DFT results

Calculations on Mg2Cd2SSe3 in P3m1 (+1% biaxial strain in the (11-20) plane) with WC yield an atomic volume of 26.4 Å³ per atom.
Calculations on 1T-platinum(IV) sulfide in No. 164 with rVV10 yield an ω_max(Γ) of the simulation cell of 335.0 cm-1.
With PBEsol, we obtain for In₂Ga₂As₃Sb in No. 156 (+1% (0001) biaxial strain) (remark: without LO-TO splitting) a highest-frequency Γ mode without LO–TO splitting of 243 cm-1.
With r²SCAN+D4+SOC, we obtain for Na₃Ba₃AsSb₂ in No. 189 a harmonic mean of the directional hole effective masses of 0.306 mₑ.
Calculations on Pd₂B in No. 58 (uniaxial [001] strain of +2%) with HSE06 yield a mean density of states in a window of roughly ±0.2 eV centred on EF of 0.216 states/eV per atom, an elastic strain energy of 2.461 meV per atom and a uniaxial stress (tension positive) of 2.996 GPa.
Calculations on ScZr4In in Cmmm with HSE06 yield a mean density of states in a window of roughly ±0.2 eV centred on EF of 0.593 states/eV per atom.
Calculations on BaCdAl in No. 139 (fixed BaMgAl cell) with PBEsol yield a calculated VBM–CBM gap of 0.00 eV.
With PET-OMat-S (machine-learned potential), we obtain for Ni₂CuSi in No. 139 a bulk modulus K of 197 GPa.
Calculations on Mg₆HfO₈ in No. 225 with HSE06 yield a formation energy from the elements of -2.85 eV per atom.
Calculations on RuNi₂Al₂Ge in No. 139 with SevenNet-0 (machine-learned potential) yield a formation energy from the elements of -0.54 eV per atom.
Calculations on Ba₃Sr₃P₃ICl₂ in No. 8 with HSE12 yield a wavenumber of the lowest-lying optical phonon at the Brillouin zone centre (negative if imaginary) of 55.44 cm-1.
Calculations on PbSnSSe in P2/m (+1.6% biaxial strain in the (010) plane) with HSEsol+SOC yield an atomic volume of 26.3 Å³ per atom.